Calculated properties

Compound; System; Theory; Remark; ΔE_ads (negative means binding) [eV]
bis(N,N'-diisopropylacetamidinato)manganese adsorbed on α-cristobalite SiO2(101) with 4.9 single silanols per nm²; coverage 0.61 × 10¹⁴ cm⁻², molecular state; HSE06-D3//r2SCAN+rVV10; "the same calculation in r2SCAN+rVV10 missed its lab check; at best metastable, as a reacted form is lower in r2SCAN+rVV10"; -1.21